Calculated properties

Q: What does r2SCAN+rVV10 give for La2GeBi (Cmcm)?
A: The ⟨V_Bader⟩(La) is 25.3 Å3, the ⟨V_Bader⟩(Ge) is 32.8 Å3 and the ⟨V_Bader⟩(Bi) is 44.0 Å3.

Q: What does DFT (r2SCAN) give for AcIO5 (C2/c)?
A: The ⟨V_Bader⟩(Ac) is 21.8 Å3, the ⟨V_Bader⟩(I) is 8.8 Å3 and the ⟨V_Bader⟩(O) is 16.6 Å3.